SCAN+rVV10 predicts that CoTiSi4 (11-20) (R-3m) (t_film = 7.2 Å) (remark: doubtful: it includes the strain energy of another functional's geometry) has a surface energy of 2.08 J/m².
DFT-r2SCAN predicts that Ba4PI5 (100) (C2/m) (t_film = 10.1 Å) has a surface energy of 0.09 J/m².
r2SCAN+rVV10 predicts that ordered Sn0.25Ge0.75 (10-10) (R-3) (t_film = 9.0 Å) (remark: doubtful: it includes the strain energy of another functional's geometry) has a surface energy of 0.75 J/m².
DFT-HSE06 predicts that AuSrP (100) (I-4m2) (t_film = 8.6 Å) (remark: doubtful: it includes the strain energy of another functional's geometry) has a surface energy of 0.92 J/m².
DFT-HSE06 predicts that the (110) surface plane of barium metatantalate (BaTa2O6) (C2/m) (t_film = 14.3 Å) has a surface energy of 0.64 J/m².
DFT-r2SCAN gives Ir4RuW5 (110) (P4/mmm) (t_film = 7.8 Å) a surface energy of 3.65 J/m².
HSE12 gives SnPtSc (10-10) (P63mc) (t_film = 7.8 Å) (remark: doubtful: it includes the strain energy of another functional's geometry) a surface energy of 1.74 J/m².
HSEsol predicts that InAu2Zr3 (101) (P4/mmm) (t_film = 12.0 Å) (remark: doubtful: it includes the strain energy of another functional's geometry) has a surface energy of 1.83 J/m².
SevenNet-l3i5 (machine-learned potential) predicts that orthorhombic nickel monogermanide (010) (t_film = 5.1 Å) has a surface energy of 1.16 J/m².
MS1 gives the (10-10) surface of CaPtAl (P-62m) (5.9 Å film) (remark: doubtful: it includes the strain energy of another functional's geometry) a surface energy of 1.03 J/m².
DFT-PBEsol predicts that ordered Mg0.5Cd0.5Te (010) (Cm) (t_film = 9.2 Å) has a surface energy of 0.31 J/m².
DFT-HSE06 gives HgGeSb2 (110) (I-42d) (t_film = 11.2 Å) (remark: doubtful: it includes the strain energy of another functional's geometry) a surface energy of 0.41 J/m².